Simulation summary

PBEsol predicts that an indium dopant on a palladium site in a sheet of PdGeS3 (1-in-4 replacement) has a calculated gap between filled and empty levels of 0.000 eV. HSE06 predicts that a cobalt dopant on a gallium site in zinc gallium oxide Zn3GaO4 (I-42m, tetragonal) (1-in-4 replacement) has a substitution energy of -0.89 eV. HSE06 predicts that a neutral N vacancy (next to 6 Sc) in YSc7N8 (Fm-3m) (32-atom cell) has a calculated widest gap near the Fermi level of 0.353 eV and a calculated gap between filled and empty levels of 0.000 eV. r²SCAN gives a neutral titanium-site vacancy in hafnium titanium silicide HfTi2Si2 (P4/mbm, tetragonal) (30 atoms/cell) a mean outward shift of the defect site's first shell of neighbours of -0.051 Å and a largest shift of a host atom of 0.095 Å. r²SCAN gives the (11-20) surface of LaRhGa intermetallic (P6_3/mmc, hexagonal) (4.4 Å thick film) (remark: doubtful) a density of states within about 0.2 eV of the Fermi level of 0.665 states/eV per atom. PBEsol predicts that NbNi4Al5 (P4/mmm) has a density of states within about 0.4 eV of the Fermi level of 0.426 states/eV per atom. PBEsol predicts that CdHgSSe (Pmn2_1, orthorhombic) has a bulk modulus of 55 GPa. r²SCAN predicts that a vanadium dopant on a silicon site in X1-La2SiO5 (1-in-4 replacement) has a substitution energy of 1.80 eV. LDA gives Fe2ZnAl intermetallic (P4/mmm, tetragonal) a net magnetic moment of 1.00 μB per atom. PET-OMat-S (machine-learned potential) predicts that PtCd3Ag (Cm) has a volume of 19.1 Å³ per atom. HSE03 predicts that the (1 0 0) surface of Rb5H3Cl2 (C2/m, monoclinic) (6.2 Å thick film) has an electron affinity of 1.21 eV. PBEsol predicts that the (1 0 0) surface of U2W intermetallic (I4/mmm, tetragonal) (8.5 Å thick film) has a density of states within about 0.2 eV of the Fermi level of 2.350 states/eV per atom. HSE06 predicts that the (1 0 0) surface of CeCoGeH (P4/nmm, tetragonal) (9.9 Å thick film) has a calculated smallest direct gap of 0.226 eV. PBEsol predicts that the (1 0 0) surface of Pt5In intermetallic (C2/m, monoclinic) (9.2 Å thick film) has a density of states within about 0.2 eV of the Fermi level of 1.128 states/eV per atom. LDA predicts that a bromine dopant on a selenium site (site 4 of 4) in aluminum selenide AlSe (P6_3mc, hexagonal) (1-in-24 replacement) (remark: doubtful) has a net spin moment of the cell of 0.335 μB and a largest spin moment on one atom of 0.064 μB. MACE-MPA-0 (machine-learned potential) gives the (10-10) surface of Zr6SnBi2 intermetallic (P-62m, hexagonal) (13.3 Å thick film) a surface energy of 1.06 J/m².